| compound | symmetry | system | functional | average DOS within approximately ±0.4 eV of the Fermi level [states/eV per atom] |
|---|---|---|---|---|
| Sc4Ir2Au | R-3m, no. 166 | scandium-site hafnium (Hf_Sc) (11-fold site), on 1 of 16 sublattice sites | HSE06 | 0.401 |
| modified-fluorite ruthenium oxide | - | ruthenium-site bismuth (Bi_Ru), on 1 of 8 sublattice sites | r2SCAN | 0.561 |
| Li2AuSn2 | Fddd, no. 70 | gold-site silver (Ag_Au), on 1 of 6 sublattice sites | r2SCAN+SOC | 0.238 |
| In2AlSb3 | P1, no. 1 | aluminum-site magnesium (Mg_Al), on 1 of 6 sublattice sites | LDA | 0.399 |